NiCuTe in P4/nmm, (001) surface, 17.3 Å film
functional: PBEsol+DMFT
maximum PM-phase persistent d-shell moment: 0.097 μ_B
maximum instantaneous local moment of a d shell: 0.941 μ_B
mass enhancement m*/m: 1.288

V3CrSe8 in R-3m, atomically thin sheet, 1L
functional: PBEsol+DMFT
maximum PM-phase persistent d-shell moment: 2.747 μ_B
maximum instantaneous local moment of a d shell: 3.098 μ_B